First-principles data

| crystal | theory | remark | enthalpy of activation at 298 K for a single step [kJ mol⁻¹] |
|---|---|---|---|
| gas-phase reaction Al(C2H5)2(CH3O) → AlH(C2H5)2 + HCHO | optB88-vdW//PBE0-D3(BJ) | the same calculation in ωB97M-V missed its lab check on main-group barriers; the saddle lies below the separated products | 168.4 |